Simulation summary

adsorbate-free Pt (111) facet, surface Pt atom (bonded to 9 Pt, and to C of the adsorbate; 0.1 Å above the adsorbate-free surface's top heavy atom; one of 5 alike) beside the adsorbed product of the step Mo(CO)6 → Mo(CO)5* + CO*, surface coverage 0.94 nm⁻² | r2SCAN ΔSCF on r2SCAN+rVV10 geometries (remark: its lab check passed, but had no case like this; the program warned about the relaxation's electronic state; the product may have lower forms) | binding energy E_b of the platinum 4f7/2 level with respect to the Fermi energy after calibration to one experimental line: 71.18 eV | XPS chemical shift of Pt 4f7/2 from the substrate component: 0.12 eV | Pt 4f7/2 initial-state shift vs. the substrate line: -0.21 eV | final-state relaxation term in BE(Pt 4f7/2) − BE(substrate Pt 4f7/2): 0.33 eV